{"compound": "LiBr", "system": "(001)-oriented film, around 14 Å in thickness", "method": "PBE+D3(BJ)", "calculated energy gap [eV]": 5.0}
{"compound": "In", "system": "(110)-oriented film, thickness of about 10 Å, with substitution of the outermost In by Au", "method": "PBE", "electronic DOS in a window of about ±0.2 eV centered on the Fermi energy [states/eV per atom]": 0.333}
{"compound": "Sn5S2Se3", "space_group": "R-3m", "method": "PBE", "formation energy [eV per atom]": -0.4}
{"compound": "lautite (CuAsS)", "space_group": "Pnma", "system": "substitutional phosphorus impurity at the arsenic site, x_P = 25%", "method": "r2SCAN", "electronic DOS in a window of about ±0.4 eV centered on the Fermi energy [states/eV per atom]": 0.078}
{"compound": "Li2ZrN2", "space_group": "P-3m1", "system": "(10-11) slab, 5.0-Å-thick slab", "method": "PBE", "conduction band minimum below the vacuum level [eV]": 1.1}
{"compound": "CsCl-type CoSi", "space_group": "Pm-3m", "system": "(110) slab, 9.7-Å-thick slab", "method": "PBEsol", "magnetization M [μB per atom]": 0.2}
{"compound": "Hf4C3N", "space_group": "Pm-3m", "system": "neutral interstitial oxygen, 32 atoms per supercell", "method": "r2SCAN", "maximum atomic displacement in the host lattice [angstrom]": 0.319}
{"compound": "CaV2As2", "space_group": "P-3m1", "method": "PBE", "remark": "without LO-TO splitting", "highest Γ-point phonon frequency [cm-1]": 324}
{"compound": "Hf7TaC5", "space_group": "Cm", "method": "MACE-MPA-0 (machine-learned potential)", "incompressibility [GPa]": 191}
{"compound": "CuZn", "system": "(110)-oriented film, thickness of about 8 Å, with substitution of the outermost Cu by Ag", "method": "PBE", "electronic DOS in a window of about ±0.2 eV centered on the Fermi energy [states/eV per atom]": 0.374}
{"compound": "Te2GeO6", "space_group": "P21/c", "system": "(010) slab, 13.8-Å-thick slab", "method": "revPBE+D3(BJ)", "conduction band minimum below the vacuum level [eV]": 4.1}
{"compound": "Hf2SiGeO8", "space_group": "Immm", "method": "PBE", "polycrystalline longitudinal sound velocity [km s⁻¹]": 7.053, "speed of sound (shear waves, polycrystal) [km s⁻¹]": 3.878, "ΘD (elastic) [K]": 582.4}
{"compound": "NiFe", "space_group": "P4/nmm", "method": "PBE", "remark": "doubtful", "spin polarization around the Fermi energy [%]": -43.72}
{"compound": "Mg3NP", "space_group": "Pnma", "system": "(100) slab, 8.9-Å-thick slab", "method": "PBE", "⟨dNN⟩ [angstrom]": 2.169, "slab thickness between the outermost nuclei [angstrom]": 7.742, "smallest interatomic separation [angstrom]": 2.013}
{"compound": "SrZrO3", "space_group": "Pnma", "system": "(100) surface, 8.8 Å film", "method": "HSE06", "calculated energy gap [eV]": 5.0}
{"compound": "AlBN2", "space_group": "P3m1", "method": "vdW-DF-C09", "calculated largest Eg near the Fermi energy [eV]": 4.140, "calculated energy gap between occupied and unoccupied states [eV]": 4.140}
{"compound": "tetragonal PdF2", "system": "(001) slab, 3.5-Å-thick slab", "method": "PBEsol", "specific surface energy [J m-2]": 0.6}
{"compound": "GaAl2As3", "space_group": "I-4m2", "system": "(100) surface, 4.0 Å film", "method": "PBEsol", "calculated energy gap [eV]": 1.7}
{"compound": "HfZrGeTiO8", "space_group": "I-4", "method": "r2SCAN", "volume [Å³/atom]": 10}
{"compound": "MgCdZn2O4", "space_group": "Amm2", "method": "LDA", "hole eff. mass (directional harmonic avg.) [m₀]": 0.478}
{"compound": "Sr3ZrHf2O9", "space_group": "Cmmm", "method": "LDA", "formation energy [eV per atom]": -3.7}
{"compound": "CoNiAl2", "space_group": "P21", "system": "(100) slab, 13.7-Å-thick slab", "method": "r2SCAN+rVV10", "electronic DOS in a window of about ±0.2 eV centered on the Fermi energy [states/eV per atom]": 0.603}
{"compound": "Ge5SiC2", "space_group": "P3m1", "system": "substitutional gallium impurity at the germanium site (next to 3 Ge and 1 Si), on 1 of 20 sublattice sites", "method": "r2SCAN+rVV10", "electronic DOS in a window of about ±0.4 eV centered on the Fermi energy [states/eV per atom]": 0.125}
{"compound": "In3Al2As5", "space_group": "R3m", "system": "(11-20) surface, 8.4 Å film", "method": "HSE03", "ionization potential [eV]": 5.4}